Calculated properties

According to scalar-relativistic r2SCAN, an isolated pair of neutral Ni and Tl atoms (lowest electronic state found, positive if the Tl end is positive) has a dipole moment at R = 0.8 Å of 1.94 D, a dipole moment at R = 0.9 Å of -0.20 D, a dipole moment at R = 1 Å of -0.01 D, a dipole moment at R = 1.1 Å of -0.50 D, a dipole moment at R = 1.2 Å of 0.33 D and a dipole moment at R = 1.3 Å of -0.28 D.